Task: estimate the HSE result for TaNbWZn in I4/mmm, tetragonal.
Answer: ΔHf -0.04 eV per atom

Q: What does AM05 give for TaMo₇ in P4/mmm, tetragonal?
A: The mean atomic volume is 15.5 Å3/atom.

Task: estimate the HSE12s result for PdNi₂AgSn₂ in Cmmm, orthorhombic (biaxial ε∥ = +2.4%, (100) plane).
Answer: DOS near EF (about ±0.2 eV) 0.408 states/eV per atom, elastic strain energy 5.078 meV atom⁻¹ and average in-plane stress (σxx + σyy)/2 (tensile > 0) 1.343 GPa

Q: What does TASK give for TePI in P3m1, trigonal?
A: The theoretical minimum direct band gap is 1.082 eV.